Simulation summary

Within PBE+D3(BJ), AgInCl4 in C2/m, monoclinic (biaxial ε_∥ = -0.75%, (100) plane) is found to have a lowest optical phonon at the zone centre (negative if imaginary) of 35.13 cm⁻¹, a mean electronic relative permittivity of 3.618 and a long-wavelength refractive index (mean over directions) of 1.902.
Within SevenNet-l3i5 (machine-learned potential), BaZnOSe in Pm, monoclinic is found to have a lowest optical phonon at the zone centre (negative if imaginary) of 23.52 cm⁻¹.